DFT results

## underdense amorphous InGaZnO4 of density 5.24 g/cm³, O atom (bonded to 2 In and 1 Ga at 1.82 to 2.15 Å), defect-free, melt-quenched sample 5
HSE06 on r²SCAN geometries results
remark: such values missed their lab check; a learned potential made the glass
¹⁷O QCC (C_Q): 4.30 MHz

## amorphous 4:2:3 indium-gallium-zinc oxide, O atom (bonded to 2 In and 1 Zn at 1.91 to 2.06 Å), defect-free, melt-quenched sample 3
LAK on r²SCAN geometries results
remark: such values missed their lab check; a learned potential made the glass
¹⁷O QCC (C_Q): 4.46 MHz

## amorphous 2:1:2 indium-gallium-zinc oxide, O atom (bonded to 3 In and 1 Ga; to 1 In, 1 Ga and 1 Zn without the defect; 2.53 Å from the defect) at an O vacancy holding two H (charge 0; as two H on metals; the missing O was bonded to 2 In, 1 Ga and 1 Zn; nearest metals Zn at 1.9 Å, In at 2.2 Å, Ga at 2.3 Å, In at 2.6 Å and Zn at 3.1 Å)
LAK on r²SCAN geometries results
remark: such values missed their lab check; a learned potential made the glass; includes a lasting rearrangement of the glass
¹⁷O QCC (C_Q): -2.93 MHz

## a-In-Zn-O (cation ratio In:Zn = 1:1), O atom (bonded to 1 In and 3 Zn at 1.91 to 2.18 Å), defect-free, melt-quenched sample 3
r²SCAN with semicore states results
remark: such values missed their lab check; a learned potential made the glass
¹⁷O QCC (C_Q): 1.90 MHz

## a-Ga-Zn-O (cation ratio Ga:Zn = 5:1), O atom (bonded to 2 Ga and 1 Zn; 3.02 Å from the defect) at interstitial H (charge -1; as a hydroxyl; nearest metals Ga at 2.6 Å, Zn at 2.7 Å, Ga at 3.1 Å, Ga at 3.2 Å and Ga at 3.3 Å)
r2SCAN results
remark: such values missed their lab check; a learned potential made the glass; metals trap two of the electrons, and in HSE06 such forms are almost never as stable as charge +1; includes a lasting rearrangement of the glass
¹⁷O QCC (C_Q): 4.50 MHz
EFG tensor asymmetry: 0.82

## amorphous 1:1:2 indium-gallium-zinc oxide, O atom (bonded to 2 In and 2 Zn; 3.90 Å from the defect) at interstitial H (charge -1; as H on metal; nearest metals Ga at 1.6 Å, Zn at 1.9 Å, Zn at 2.3 Å, In at 3.0 Å and Zn at 3.2 Å)
HSE06 on r²SCAN geometries results
remark: such values missed their lab check; a learned potential made the glass; usually not the lowest form at this charge; includes a lasting rearrangement of the glass
¹⁷O QCC (C_Q): 3.16 MHz

## amorphous 3:1:1 indium-gallium-zinc oxide, O atom (bonded to 4 In; 3.06 Å from the defect) at an O vacancy (charge +2; the missing O was bonded to 1 In and 2 Ga; nearest metals Ga at 2.0 Å, In at 2.1 Å, Ga at 2.3 Å, Zn at 2.7 Å and In at 3.4 Å)
LAK on r²SCAN geometries results
remark: such values missed their lab check; a learned potential made the glass
¹⁷O QCC (C_Q): 1.57 MHz

## a-In-Zn-O (cation ratio In:Zn = 2:1), O atom (bonded to 4 In; 4.00 Å from the defect) at an O vacancy holding two H (charge 0; as two H on metals; the missing O was bonded to 4 In; nearest metals In at 2.1 Å, In at 2.2 Å, In at 2.7 Å, In at 3.0 Å and In at 3.5 Å)
LAK on r²SCAN geometries results
remark: such values missed their lab check; a learned potential made the glass; the structure isn't a minimum in HSE06
¹⁷O QCC (C_Q): 1.77 MHz

## amorphous 3:1:2 indium-gallium-zinc oxide, O atom (bonded to 3 In and 1 Zn at 2.09 to 2.36 Å), defect-free, melt-quenched sample 4
LAK on r²SCAN geometries results
remark: such values missed their lab check; a learned potential made the glass
¹⁷O QCC (C_Q): 3.35 MHz

## amorphous Ga2O3, O atom (bonded to 3 Ga at 1.87 to 1.97 Å) (the highest in coupling of 3 such), defect-free, melt-quenched sample 2
HSE06 on r²SCAN geometries results
remark: such values missed their lab check; a learned potential made the glass
¹⁷O QCC (C_Q): 6.14 MHz

## amorphous 1:3:6 indium-gallium-zinc oxide, O atom (bonded to 3 Zn; 3.12 Å from the defect) at an O vacancy holding one H (charge +1; as H on metal; the missing O was bonded to 2 Ga and 2 Zn; nearest metals Ga at 1.9 Å, Zn at 2.1 Å, Zn at 2.5 Å, Ga at 3.0 Å and Zn at 3.1 Å)
HSE06 on r²SCAN geometries results
remark: such values missed their lab check; a learned potential made the glass
¹⁷O QCC (C_Q): 4.82 MHz

## amorphous 1:3:2 indium-gallium-zinc oxide, O atom (bonded to 2 Ga and 1 Zn at 1.92 to 2.00 Å), defect-free, melt-quenched sample 2
LAK on r²SCAN geometries results
remark: such values missed their lab check; a learned potential made the glass
¹⁷O QCC (C_Q): 3.61 MHz